First-principles data

RaSe₂ [C2/c, monoclinic] by r2SCAN+rVV10 → hole mass (at 6° from a) 0.90 m_e, hole mass (along b) 2.4 m_e, hole mass (at 6° from the normal to the ab plane) 7.8 m_e